First-principles data

Ba3AgHgSb3 (space group P-6), (11-21) surface / r2SCAN meta-GGA (remark: may be polar) / surface energy per unit area 0.55 J/m²